Relaxed structures from a DFT study of atomic H adsorbed on Si-terminated TaSi2(10-12) precovered with 5.2 Cl per nm²

They can include metastable forms and reference structures, such as a clean host or a free molecule. Learned potentials proposed many of the starting structures, and made any amorphous part.

A slab (Cl8HSi60Ta27), relaxed in rev-vdW-DF2 with the first 45 atoms held:
96
Lattice="14.3049 0 0 -4.6427 10.6756 0 0 0 22.5" pbc="T T F"
Si 10.787 1.638 6
Si 6.519 2.264 6.038
Si -0.298 5.197 6
Si 9.74 5.822 6.038
Si 2.923 8.755 6
Si -1.344 9.381 6.038
Si 13.721 0.529 6.488
Si 2.636 4.087 6.488
Si 5.857 7.646 6.488
Ta 8.317 0.564 6.88
Si 4.068 1.101 6.86
Ta 11.538 4.123 6.88
Si 7.289 4.66 6.86
Ta 0.454 7.681 6.88
Si 10.509 8.218 6.86
Ta 0.257 3.004 7.31
Ta 3.478 6.563 7.31
Ta 6.698 10.121 7.31
Ta 1.67 0.107 7.74
Ta 4.891 3.665 7.74
Ta 8.112 7.224 7.74
Si 9.069 3.049 7.759
Si -2.015 6.607 7.759
Si 1.205 10.166 7.759
Si 12.182 1.921 8.132
Si 1.098 5.48 8.132
Si 4.319 9.038 8.132
Si 6.761 2.045 8.581
Si 2.493 2.671 8.62
Si 9.981 5.604 8.581
Si 5.714 6.229 8.62
Si -1.103 9.162 8.581
Si 8.935 9.788 8.62
Si 9.695 0.936 9.069
Si -1.389 4.494 9.069
Si 1.831 8.053 9.069
Si 0.042 1.508 9.442
Si 3.263 5.067 9.442
Si 6.483 8.625 9.442
Ta 4.291 0.971 9.461
Ta 7.512 4.53 9.461
Ta 10.733 8.088 9.461
Ta 10.536 3.411 9.891
Ta -0.548 6.97 9.891
Ta 2.672 10.528 9.891
Ta 11.955 0.523 10.277
Si 5.054 3.446 10.323
Ta 0.871 4.085 10.282
Si 8.274 7.005 10.324
Ta 4.089 7.639 10.281
Si -2.81 10.564 10.323
Si 8.18 2.323 10.695
Si 11.401 5.881 10.696
Si 0.318 9.443 10.693
Si 12.78 3.087 11.131
Si 1.701 6.651 11.139
Si 4.916 10.202 11.131
Si 5.885 6.007 11.249
Si 9.104 9.566 11.249
Si 2.663 2.45 11.251
Si 5.675 1.354 11.752
Si 8.897 4.913 11.752
Si -2.193 8.473 11.754
Ta 0.244 1.422 11.988
Ta 3.469 4.976 11.977
Ta 6.683 8.535 11.989
Si 10.416 1.864 12.167
Si -0.671 5.421 12.168
Si 2.551 8.983 12.167
Ta 3.321 0.248 12.419
Ta 6.544 3.805 12.418
Ta 9.761 7.365 12.422
Ta 7.948 0.825 12.806
Ta 11.17 4.383 12.807
Ta 0.081 7.945 12.798
Si 12.19 0.337 12.9
Si 1.113 3.908 12.909
Si 4.312 7.444 12.912
Si 4.187 2.812 13.132
Si 7.406 6.369 13.135
Si -3.679 9.931 13.136
Si 8.855 3.117 13.491
Si -2.229 6.679 13.489
Si 0.991 10.231 13.49
Si 13.045 2.79 13.73
Si 1.956 6.329 13.742
Si 5.189 9.917 13.73
Cl 3.345 1.58 14.753
Cl 6.564 5.14 14.756
Cl 9.78 8.704 14.754
Cl 6.747 0.447 15.139
Cl 9.967 4.011 15.139
Cl -1.114 7.567 15.143
H 2.199 6.008 15.201
Cl -0.919 2.362 15.775
Cl 5.535 9.492 15.775

A slab (Cl8HSi60Ta27), relaxed in rev-vdW-DF2 with the first 45 atoms held:
96
Lattice="14.3049 0 0 -4.6427 10.6756 0 0 0 22.5" pbc="T T F"
Si 10.787 1.638 6
Si 6.519 2.264 6.038
Si -0.298 5.197 6
Si 9.74 5.822 6.038
Si 2.923 8.755 6
Si -1.344 9.381 6.038
Si 13.721 0.529 6.488
Si 2.636 4.087 6.488
Si 5.857 7.646 6.488
Ta 8.317 0.564 6.88
Si 4.068 1.101 6.86
Ta 11.538 4.123 6.88
Si 7.289 4.66 6.86
Ta 0.454 7.681 6.88
Si 10.509 8.218 6.86
Ta 0.257 3.004 7.31
Ta 3.478 6.563 7.31
Ta 6.698 10.121 7.31
Ta 1.67 0.107 7.74
Ta 4.891 3.665 7.74
Ta 8.112 7.224 7.74
Si 9.069 3.049 7.759
Si -2.015 6.607 7.759
Si 1.205 10.166 7.759
Si 12.182 1.921 8.132
Si 1.098 5.48 8.132
Si 4.319 9.038 8.132
Si 6.761 2.045 8.581
Si 2.493 2.671 8.62
Si 9.981 5.604 8.581
Si 5.714 6.229 8.62
Si -1.103 9.162 8.581
Si 8.935 9.788 8.62
Si 9.695 0.936 9.069
Si -1.389 4.494 9.069
Si 1.831 8.053 9.069
Si 0.042 1.508 9.442
Si 3.263 5.067 9.442
Si 6.483 8.625 9.442
Ta 4.291 0.971 9.461
Ta 7.512 4.53 9.461
Ta 10.733 8.088 9.461
Ta 10.536 3.411 9.891
Ta -0.548 6.97 9.891
Ta 2.672 10.528 9.891
Ta 11.948 0.509 10.274
Si 5.044 3.44 10.324
Ta 0.865 4.09 10.295
Si 8.281 7.006 10.316
Ta 4.093 7.632 10.292
Si -2.802 10.567 10.318
Si 8.175 2.325 10.693
Si 11.404 5.877 10.698
Si 0.314 9.447 10.695
Si 12.771 3.074 11.144
Si 4.912 10.207 11.139
Si 2.678 2.458 11.238
Si 5.911 6.001 11.206
Si 1.708 6.673 11.16
Si 9.124 9.568 11.231
Si 8.899 4.912 11.73
Si -2.185 8.482 11.738
Si 5.672 1.358 11.753
Ta 0.253 1.416 11.988
Ta 3.478 4.999 11.99
Ta 6.718 8.553 11.974
Si 10.413 1.878 12.146
Si -0.689 5.422 12.146
Si 2.521 8.967 12.187
Ta 3.32 0.257 12.417
Ta 6.541 3.809 12.407
Ta 9.758 7.369 12.415
Ta 7.949 0.83 12.809
Ta 11.147 4.403 12.841
Ta 0.059 7.942 12.799
Si 12.164 0.28 12.911
Si 1.096 3.773 12.916
Si 4.437 7.655 12.88
Si 4.186 2.831 13.142
Si 7.408 6.372 13.121
Si -3.672 9.929 13.134
Si 8.833 3.121 13.482
H 4.12 6.183 13.504
Si -2.249 6.701 13.481
Si 0.984 10.232 13.492
Si 12.848 2.63 13.555
Si 1.556 5.975 13.721
Si 5.218 9.972 13.764
Cl 6.54 5.157 14.739
Cl 9.758 8.706 14.749
Cl 3.35 1.579 14.757
Cl 6.746 0.442 15.137
Cl 9.882 4.097 15.138
Cl -1.158 7.604 15.137
Cl 2.1 5.798 15.759
Cl 5.61 9.539 15.8

A slab (Cl8HSi60Ta27), relaxed in rev-vdW-DF2 with the first 45 atoms held:
96
Lattice="14.3049 0 0 -4.6427 10.6756 0 0 0 22.5" pbc="T T F"
Si 10.787 1.638 6
Si 6.519 2.264 6.038
Si -0.298 5.197 6
Si 9.74 5.822 6.038
Si 2.923 8.755 6
Si -1.344 9.381 6.038
Si 13.721 0.529 6.488
Si 2.636 4.087 6.488
Si 5.857 7.646 6.488
Ta 8.317 0.564 6.88
Si 4.068 1.101 6.86
Ta 11.538 4.123 6.88
Si 7.289 4.66 6.86
Ta 0.454 7.681 6.88
Si 10.509 8.218 6.86
Ta 0.257 3.004 7.31
Ta 3.478 6.563 7.31
Ta 6.698 10.121 7.31
Ta 1.67 0.107 7.74
Ta 4.891 3.665 7.74
Ta 8.112 7.224 7.74
Si 9.069 3.049 7.759
Si -2.015 6.607 7.759
Si 1.205 10.166 7.759
Si 12.182 1.921 8.132
Si 1.098 5.48 8.132
Si 4.319 9.038 8.132
Si 6.761 2.045 8.581
Si 2.493 2.671 8.62
Si 9.981 5.604 8.581
Si 5.714 6.229 8.62
Si -1.103 9.162 8.581
Si 8.935 9.788 8.62
Si 9.695 0.936 9.069
Si -1.389 4.494 9.069
Si 1.831 8.053 9.069
Si 0.042 1.508 9.442
Si 3.263 5.067 9.442
Si 6.483 8.625 9.442
Ta 4.291 0.971 9.461
Ta 7.512 4.53 9.461
Ta 10.733 8.088 9.461
Ta 10.536 3.411 9.891
Ta -0.548 6.97 9.891
Ta 2.672 10.528 9.891
Ta 11.956 0.522 10.28
Si 5.055 3.447 10.312
Ta 0.869 4.081 10.276
Si 8.275 7.008 10.325
Ta 4.092 7.644 10.281
Si -2.819 10.562 10.317
Si 8.18 2.325 10.696
Si 11.402 5.882 10.695
Si 0.321 9.44 10.694
Si 12.782 3.087 11.132
Si 1.701 6.636 11.131
Si 4.915 10.204 11.133
Si 2.677 2.457 11.217
Si 5.879 6.006 11.253
Si 9.11 9.572 11.264
Si 5.676 1.364 11.736
Si 8.889 4.913 11.757
Si -2.191 8.476 11.754
Ta 0.254 1.423 11.994
Ta 3.467 4.961 12.008
Ta 6.684 8.54 11.989
Si 10.412 1.867 12.171
Si -0.661 5.422 12.173
Si 2.54 8.991 12.182
Ta 3.329 0.268 12.391
Ta 6.53 3.801 12.417
Ta 9.764 7.365 12.423
Ta 7.94 0.828 12.807
Ta 11.166 4.386 12.803
Ta 0.086 7.944 12.806
Si 12.193 0.343 12.905
Si 1.122 3.891 12.9
Si 4.327 7.468 12.902
Si 4.144 2.746 13.139
Si 7.402 6.372 13.136
Si -3.652 9.941 13.151
Si 8.846 3.119 13.493
Si -2.228 6.675 13.491
Si 0.953 10.259 13.507
Si 13.052 2.806 13.731
Si 2.002 6.412 13.73
Si 5.181 9.92 13.735
H 3.502 1.544 14.032
Cl 6.541 5.145 14.746
Cl 9.783 8.706 14.75
Cl 6.72 0.493 15.139
Cl 9.96 4.016 15.136
Cl -1.113 7.56 15.139
Cl -0.909 2.387 15.773
Cl 2.335 5.969 15.768
Cl 5.524 9.489 15.775

A slab (Cl8HSi60Ta27), relaxed in rev-vdW-DF2 with the first 45 atoms held:
96
Lattice="14.3049 0 0 -4.6427 10.6756 0 0 0 22.5" pbc="T T F"
Si 10.787 1.638 6
Si 6.519 2.264 6.038
Si -0.298 5.197 6
Si 9.74 5.822 6.038
Si 2.923 8.755 6
Si -1.344 9.381 6.038
Si 13.721 0.529 6.488
Si 2.636 4.087 6.488
Si 5.857 7.646 6.488
Ta 8.317 0.564 6.88
Si 4.068 1.101 6.86
Ta 11.538 4.123 6.88
Si 7.289 4.66 6.86
Ta 0.454 7.681 6.88
Si 10.509 8.218 6.86
Ta 0.257 3.004 7.31
Ta 3.478 6.563 7.31
Ta 6.698 10.121 7.31
Ta 1.67 0.107 7.74
Ta 4.891 3.665 7.74
Ta 8.112 7.224 7.74
Si 9.069 3.049 7.759
Si -2.015 6.607 7.759
Si 1.205 10.166 7.759
Si 12.182 1.921 8.132
Si 1.098 5.48 8.132
Si 4.319 9.038 8.132
Si 6.761 2.045 8.581
Si 2.493 2.671 8.62
Si 9.981 5.604 8.581
Si 5.714 6.229 8.62
Si -1.103 9.162 8.581
Si 8.935 9.788 8.62
Si 9.695 0.936 9.069
Si -1.389 4.494 9.069
Si 1.831 8.053 9.069
Si 0.042 1.508 9.442
Si 3.263 5.067 9.442
Si 6.483 8.625 9.442
Ta 4.291 0.971 9.461
Ta 7.512 4.53 9.461
Ta 10.733 8.088 9.461
Ta 10.536 3.411 9.891
Ta -0.548 6.97 9.891
Ta 2.672 10.528 9.891
Ta 11.953 0.503 10.288
Si 5.056 3.449 10.319
Ta 0.868 4.08 10.278
Si 8.271 7.003 10.322
Ta 4.087 7.647 10.291
Si -2.802 10.561 10.316
Si 8.176 2.327 10.697
Si 11.405 5.875 10.696
Si 0.315 9.444 10.693
Si 12.765 3.072 11.142
Si 1.695 6.641 11.127
Si 2.679 2.445 11.231
Si 5.892 6.021 11.245
Si 9.14 9.558 11.201
Si 4.926 10.229 11.161
Si 5.672 1.363 11.745
Si 8.883 4.917 11.737
Si -2.173 8.468 11.733
Ta 0.275 1.426 11.982
Ta 3.462 4.978 11.983
Ta 6.704 8.562 11.997
Si 2.526 8.977 12.139
Si 10.396 1.859 12.204
Si -0.664 5.428 12.16
Ta 3.318 0.247 12.417
Ta 6.532 3.818 12.414
Ta 9.765 7.365 12.409
Ta 7.922 0.822 12.804
Ta 11.139 4.417 12.841
Ta 0.089 7.94 12.803
Si 12.291 0.487 12.88
Si 1.131 3.896 12.896
Si 4.287 7.351 12.913
Si 4.18 2.815 13.135
Si 7.405 6.391 13.145
Si -3.663 9.918 13.117
Si 8.825 3.116 13.487
Si -2.23 6.7 13.486
H 7.408 9.679 13.511
Si 0.975 10.24 13.48
Si -1.231 2.889 13.576
Si 1.883 6.269 13.73
Si 4.795 9.56 13.724
Cl 6.538 5.148 14.747
Cl 9.787 8.701 14.748
Cl 3.325 1.585 14.752
Cl 6.707 0.464 15.139
Cl 9.89 4.085 15.134
Cl -1.126 7.596 15.14
Cl 2.24 5.867 15.779
Cl 5.344 9.36 15.76

A slab (Cl8HSi60Ta27), relaxed in rev-vdW-DF2 with the first 45 atoms held:
96
Lattice="14.3049 0 0 -4.6427 10.6756 0 0 0 22.5" pbc="T T F"
Si 10.787 1.638 6
Si 6.519 2.264 6.038
Si -0.298 5.197 6
Si 9.74 5.822 6.038
Si 2.923 8.755 6
Si -1.344 9.381 6.038
Si 13.721 0.529 6.488
Si 2.636 4.087 6.488
Si 5.857 7.646 6.488
Ta 8.317 0.564 6.88
Si 4.068 1.101 6.86
Ta 11.538 4.123 6.88
Si 7.289 4.66 6.86
Ta 0.454 7.681 6.88
Si 10.509 8.218 6.86
Ta 0.257 3.004 7.31
Ta 3.478 6.563 7.31
Ta 6.698 10.121 7.31
Ta 1.67 0.107 7.74
Ta 4.891 3.665 7.74
Ta 8.112 7.224 7.74
Si 9.069 3.049 7.759
Si -2.015 6.607 7.759
Si 1.205 10.166 7.759
Si 12.182 1.921 8.132
Si 1.098 5.48 8.132
Si 4.319 9.038 8.132
Si 6.761 2.045 8.581
Si 2.493 2.671 8.62
Si 9.981 5.604 8.581
Si 5.714 6.229 8.62
Si -1.103 9.162 8.581
Si 8.935 9.788 8.62
Si 9.695 0.936 9.069
Si -1.389 4.494 9.069
Si 1.831 8.053 9.069
Si 0.042 1.508 9.442
Si 3.263 5.067 9.442
Si 6.483 8.625 9.442
Ta 4.291 0.971 9.461
Ta 7.512 4.53 9.461
Ta 10.733 8.088 9.461
Ta 10.536 3.411 9.891
Ta -0.548 6.97 9.891
Ta 2.672 10.528 9.891
Ta 11.953 0.521 10.279
Si 5.058 3.466 10.308
Ta 0.873 4.08 10.283
Si 8.276 7.008 10.325
Ta 4.089 7.64 10.277
Si -2.822 10.56 10.301
Si 8.176 2.321 10.692
Si 11.403 5.88 10.694
Si 0.326 9.437 10.692
Si 12.789 3.08 11.129
Si 1.697 6.637 11.133
Si 4.909 10.202 11.134
Si 5.888 6.017 11.243
Si 2.678 2.479 11.292
Si 9.104 9.569 11.264
Si -2.193 8.46 11.748
Si 5.662 1.375 11.758
Si 8.896 4.917 11.753
Ta 0.269 1.421 12.003
Ta 3.489 4.981 11.984
Ta 6.683 8.542 11.993
Si 10.41 1.863 12.167
Si -0.66 5.42 12.166
Si 2.528 8.998 12.193
Ta 3.313 0.233 12.331
Ta 6.53 3.814 12.397
Ta 9.763 7.36 12.423
Ta 7.932 0.833 12.808
Ta 11.172 4.379 12.803
Ta 0.085 7.942 12.803
Si 12.189 0.335 12.906
Si 1.14 3.908 12.915
Si 4.32 7.462 12.895
Si 7.398 6.365 13.136
Si -3.654 9.927 13.132
Si 4.165 2.784 13.233
Si 8.845 3.124 13.483
Si -2.225 6.67 13.487
Si 0.915 10.276 13.508
Si 13.036 2.778 13.735
Si 1.989 6.384 13.727
Si 5.159 9.908 13.731
H 3.788 2.367 14.637
Cl 6.537 5.131 14.745
Cl 9.8 8.689 14.75
Cl 6.705 0.52 15.124
Cl 9.956 4.02 15.13
Cl -1.112 7.553 15.138
Cl -0.926 2.371 15.779
Cl 2.339 5.951 15.766
Cl 5.488 9.469 15.771

A slab (Cl8Si60Ta27), relaxed in rev-vdW-DF2 with the first 45 atoms held:
95
Lattice="14.3049 0 0 -4.6427 10.6756 0 0 0 22.5" pbc="T T F"
Si 10.787 1.638 6
Si 6.519 2.264 6.038
Si -0.298 5.197 6
Si 9.74 5.822 6.038
Si 2.923 8.755 6
Si -1.344 9.381 6.038
Si 13.721 0.529 6.488
Si 2.636 4.087 6.488
Si 5.857 7.646 6.488
Ta 8.317 0.564 6.88
Si 4.068 1.101 6.86
Ta 11.538 4.123 6.88
Si 7.289 4.66 6.86
Ta 0.454 7.681 6.88
Si 10.509 8.218 6.86
Ta 0.257 3.004 7.31
Ta 3.478 6.563 7.31
Ta 6.698 10.121 7.31
Ta 1.67 0.107 7.74
Ta 4.891 3.665 7.74
Ta 8.112 7.224 7.74
Si 9.069 3.049 7.759
Si -2.015 6.607 7.759
Si 1.205 10.166 7.759
Si 12.182 1.921 8.132
Si 1.098 5.48 8.132
Si 4.319 9.038 8.132
Si 6.761 2.045 8.581
Si 2.493 2.671 8.62
Si 9.981 5.604 8.581
Si 5.714 6.229 8.62
Si -1.103 9.162 8.581
Si 8.935 9.788 8.62
Si 9.695 0.936 9.069
Si -1.389 4.494 9.069
Si 1.831 8.053 9.069
Si 0.042 1.508 9.442
Si 3.263 5.067 9.442
Si 6.483 8.625 9.442
Ta 4.291 0.971 9.461
Ta 7.512 4.53 9.461
Ta 10.733 8.088 9.461
Ta 10.536 3.411 9.891
Ta -0.548 6.97 9.891
Ta 2.672 10.528 9.891
Ta 11.955 0.524 10.278
Si 5.057 3.447 10.319
Ta 0.867 4.075 10.277
Si 8.273 7.005 10.319
Ta 4.09 7.643 10.281
Si -2.806 10.568 10.319
Si 8.181 2.325 10.693
Si 11.398 5.883 10.695
Si 0.323 9.434 10.7
Si 12.78 3.087 11.132
Si 1.69 6.64 11.143
Si 4.917 10.203 11.128
Si 2.668 2.454 11.246
Si 5.888 6.007 11.242
Si 9.105 9.567 11.244
Si 5.682 1.357 11.742
Si 8.898 4.914 11.749
Si -2.195 8.476 11.738
Ta 0.247 1.425 11.986
Ta 3.477 4.98 11.989
Ta 6.689 8.54 11.981
Si 10.412 1.863 12.161
Si -0.665 5.435 12.165
Si 2.566 8.981 12.18
Ta 3.321 0.252 12.414
Ta 6.545 3.807 12.415
Ta 9.758 7.369 12.412
Ta 7.95 0.828 12.802
Ta 11.168 4.382 12.807
Ta 0.058 7.967 12.843
Si 12.183 0.327 12.901
Si 1.073 3.839 12.918
Si 4.354 7.443 12.906
Si 4.196 2.809 13.13
Si 7.407 6.37 13.13
Si -3.683 9.934 13.136
Si 8.855 3.12 13.487
Si -2.252 6.676 13.482
Si 0.992 10.258 13.485
Si 1.816 6.241 13.555
Si 12.969 2.711 13.728
Si 5.177 9.892 13.724
Cl 9.755 8.708 14.745
Cl 3.34 1.584 14.754
Cl 6.574 5.141 14.756
Cl 6.745 0.474 15.138
Cl 9.962 4.009 15.139
Cl -1.202 7.655 15.136
Cl -0.98 2.303 15.776
Cl 5.511 9.478 15.774
